At the DFT (r2SCAN) level, Pd2ZrLa (space group P4/mmm) shows a density of states within about 0.2 eV of the Fermi energy of 0.898 states/eV per atom, an unscreened plasma energy averaged over polarisation directions of 4.896 eV, a bare in-plane plasma frequency ω_p,ab of 5.354 eV, a Drude plasma frequency for light polarized along c of 3.820 eV, a bulk resistivity × MFP, directional mean of 10.68 10⁻¹⁶ Ω m² and a resistivity–mean free path product in the basal plane of 9.310 10⁻¹⁶ Ω m².

According to DFT (r2SCAN), ZnAu2Sc3 (space group P4/mmm) has a density of states within about 0.2 eV of the Fermi energy of 0.642 states/eV per atom, a Voigt–Reuss–Hill shear modulus of 44.31 GPa, a VRH Young's modulus of 116.1 GPa, an elastic stiffness coefficient c11 of 142.2 GPa, an elastic stiffness coefficient c12 of 84.32 GPa and an elastic stiffness coefficient c13 of 84.13 GPa.

According to HSEsol, Ni2PtSi4 (space group R-3m) (external pressure of 6 GPa) has a density of states within about 0.2 eV of the Fermi energy of 0.201 states/eV per atom.

At the DFT-LDA level, MoNi2 (space group Cmcm) shows a density of states within about 0.2 eV of the Fermi energy of 0.819 states/eV per atom.

According to BEEF-vdW, Hg3MgS2Se2 (space group R-3m) (fixed MgPb3S2Se2 cell) has a density of states within about 0.2 eV of the Fermi energy of 0.519 states/eV per atom.

At the DFT (r2SCAN) level, In3BN2P2 (space group P-4m2) shows a density of states within about 0.2 eV of the Fermi energy of 0.097 states/eV per atom.

According to DFT-LDA, AuMnO2 (space group C2/m) (remark: not the ground state) has a density of states within about 0.2 eV of the Fermi energy of 0.217 states/eV per atom, a Fermi-surface average of v_F of 2.195 10⁵ m/s, a spin polarisation of the electronic states near the Fermi level of -2.83 % and a max. atomic spin moment m_s of 3.145 μB.

At the DFT (PBEsol) level, Mg6GaAl (space group P4/mmm) (remark: doubtful: the k-mesh, or the interpolation on it, may be too coarse) shows a density of states within about 0.2 eV of the Fermi energy of 0.395 states/eV per atom.